| formula | symmetry | system | functional | remark | surface energy per unit area [J m-2] |
|---|---|---|---|---|---|
| AuNi2Ir | Pmmm, #47 | (110) surface, 6.5 Å film | PET-OMat-S (machine-learned potential) | - | 1.58 |
| TiHfSr2O6 | I4/m, #87 | (100) surface, 11.2 Å film | DFT (PBE) | doubtful: it includes the strain energy of another functional's geometry | 1.07 |
| B1 indium nitride | - | (110) surface, 16.5 Å film | PBE+D4 | doubtful: it includes the strain energy of another functional's geometry | 1.85 |
| Cd3F2Br4 | I4/mmm, #139 | (100) surface, 8.1 Å film | SevenNet-l3i5+D3(BJ) (machine-learned potential) | - | 0.16 |
| TiIrO4 | Cmmm | (010) surface, 6.5 Å film | DFT (PBEsol) | - | 0.94 |
| PdPt3Mo2 | Pmm2, #25 | (110) surface, 9.0 Å film | DFT (PBE) | doubtful: it includes the strain energy of another functional's geometry | 2.01 |
| zinc orthostannate | Pbam, #55 | (010) surface, 14.6 Å film | DFT (r2SCAN) | - | 0.63 |
| FeLiN | P6_3mc, #186 | (11-20) surface, 8.8 Å film | PW91 | doubtful: it includes the strain energy of another functional's geometry | 1.76 |
| HgCd2Te3 | I-4m2, #119 | (100) surface, 7.1 Å film | PET-OMAD-S+D3(BJ) (machine-learned potential) | - | 0.46 |
| L12 PdFe3 | Pm-3m, #221 | (111) surface, 6.4 Å film | DFT (PBEsol) | - | 2.18 |
| GaTa4Se8 | F-43m | (001) surface, 5.2 Å film | DFT (PBE) | doubtful: it includes the strain energy of another functional's geometry | 0.29 |
| CuCaP | P6_3/mmc, #194 | (11-20) surface, 8.1 Å film | SCAN | doubtful: it includes the strain energy of another functional's geometry | 1.18 |